First-principles data

compound & space group & method & formation energy [eV/atom] \\
\hline
cubic Sc$_{2}$IrIn & Fm$\bar{3}$m, No. 225 & r2SCAN & -0.7 \\
Nb4NiSn2Si & I4/mcm & r2SCAN & -0.4 \\